Crystal & System & Method & Remark & Result \\
\hline
Al2O3 on Si(001) & O atom (bonded to 2 Al at 1.69 to 1.71 Å with an angle of 121°; 3.2 Å from the defect's centre; 2.4 Å into the amorphous Al2O3 from the interface) at a Si dangling bond (backed by two Si and one O) (charge 0; spin moment 1 μB; 0.6 Å into the Si from the interface) in a stack & PBEsol ΔSCF on HSE06 geometries & atoms' shifts narrowly missed their lab check; one small model of the interface & O 1s ΔBE, initial-state part (with defect minus without, same atom) 0.04 eV; ΔEB^final(O 1s), screening term only, vs. the same atom without the defect -0.16 eV \\
α-cristobalite SiO2(101) with 4.9 single silanols per nm² & surface O atom (bonded to Si; 2.8 Å below the adsorbate-free surface's top heavy atom) beside adsorbed atomic F, coverage 0.61 per nm² & r²SCAN ΔSCF on r²SCAN+rVV10 geometries & its lab check passed, but had no case like this; at best metastable, as a reacted form is lower; a bond of the surface opens; about the mean of a spin-split line & initial-state term of ΔEB(O 1s) relative to the substrate line 0.64 eV \\